## PtMo3S4Te4 in No. 10
HSE06 hybrid DFT results
near-Fermi-level density of states (DOS, window half-width ≈ 0.4 eV): 0.278 states/eV per atom